Calculations on an H atom (of a hydroxyl; nearest O at 0.990 and 1.67 Å; its O has Ga at 1.87 Å (which has 4 O), In at 2.18 Å (5 O)) at interstitial H (charge +1; as a hydroxyl; nearest metals In at 2.5 Å, Ga at 2.5 Å, Zn at 2.9 Å, In at 2.9 Å and In at 3.1 Å) in amorphous In-Ga-Zn oxide (In:Ga:Zn = 5:1:3) with LAK on r2SCAN geometries (remark: such values missed their lab check, which had only other elements; a learned potential made the glass; includes a lasting rearrangement of the glass) yield a NQCC C_Q for ²H of 0.218 MHz and an electric field gradient asymmetry parameter of 0.04.